Calculated properties

- potassium tetrafluoroberyllate (K₂BeF₄) in Pnma: DFT-r2SCAN mean phonon frequency ⟨ω⟩ for K atoms 130 cm-1, mean phonon frequency ⟨ω⟩ for Be atoms 733 cm-1, mean phonon frequency ⟨ω⟩ for F atoms 271 cm-1